Simulation summary

r²SCAN run on cubic lead zirconate (Pm-3m) finished: ρ = 7.99 g/cm³, energy relative to competing phases = 92 meV/atom, E_coh per atom = 6.06 eV/atom [experiment: density = 7.9826 g/cm³ (cubic perovskite, 520 K, X-ray density from lattice constant)]
r²SCAN run on β1-divanadium hydride finished: ρ = 6.00 g/cm³, energy relative to competing phases = 9 meV/atom, E_coh per atom = 4.07 eV/atom, DOS(E_F) = 0.71 per eV per atom
r²SCAN run on Er3Ag2Ga9 (Immm) finished: ρ = 8.62 g/cm³, DOS(E_F) = 0.401 per eV per atom
r²SCAN run on zinc orthotitanate (P4322) finished: ρ = 5.34 g/cm³, energy relative to competing phases = 13 meV/atom, E_coh per atom = 5.07 eV/atom [experiment: Zn2TiO4 (spinel, Fd-3m): density = 5.12 g/cm³]
r2SCAN+rVV10 run on Ca2P2S6 (P21/c) finished: ρ = 2.56 g/cm³, energy relative to competing phases = -139 meV/atom, E_coh per atom = 4.26 eV/atom
r²SCAN run on MnP-type molybdenum monoarsenide finished: ρ = 8.72 g/cm³, energy relative to competing phases = 44 meV/atom, E_coh per atom = 4.52 eV/atom, DOS(E_F) = 0.51 per eV per atom
r²SCAN run on ordered K0.5Li0.5F (C2/c) finished: ρ = 2.47 g/cm³, energy relative to competing phases = 29 meV/atom, E_coh per atom = 4.07 eV/atom
r²SCAN run on BaSrMgTeO6 (F-43m) finished: ρ = 6.05 g/cm³, energy relative to competing phases = 11 meV/atom, E_coh per atom = 5.01 eV/atom
r²SCAN run on ScMn2Al5 intermetallic (I4/mmm) finished: ρ = 3.89 g/cm³, energy relative to competing phases = 15 meV/atom, E_coh per atom = 3.95 eV/atom, DOS(E_F) = 0.35 per eV per atom
PBEsol run on Ti4Ni4Ge7 (titanium nickel germanide) (I4/mmm) finished: ρ = 7.52 g/cm³, energy relative to competing phases = 4 meV/atom, DOS(E_F) = 0.58 per eV per atom
r2SCAN+rVV10 run on SrPtSn (Pnma) finished: ρ = 9.23 g/cm³, energy relative to competing phases = -44 meV/atom, E_coh per atom = 4.75 eV/atom, DOS(E_F) = 0.39 per eV per atom
r²SCAN run on NaCaP (sodium calcium phosphide) (P-62m) finished: ρ = 2.30 g/cm³, energy relative to competing phases = 27 meV/atom, E_coh per atom = 3.15 eV/atom
r²SCAN run on MnAl5 intermetallic (R-3c) finished: ρ = 3.51 g/cm³, energy relative to competing phases = 49 meV/atom, E_coh per atom = 3.64 eV/atom, DOS(E_F) = 0.41 per eV per atom
r2SCAN+U run on CdCrO5P (C2/c) finished: ρ = 5.08 g/cm³, energy relative to competing phases = 36 meV/atom
r2SCAN+rVV10 run on Cd2SiTe4 (I-42m) finished: ρ = 5.34 g/cm³, energy relative to competing phases = 12 meV/atom, E_coh per atom = 2.82 eV/atom
r²SCAN run on Ba2BN2Br (R-3m) finished: ρ = 4.27 g/cm³, energy relative to competing phases = -41 meV/atom, E_coh per atom = 5.13 eV/atom